According to phonons alone in r2SCAN, at 300 K, La2Rh4In3 in Cmce has an electron mean free path λ at 300 K (r2SCAN) of 4.3 nm.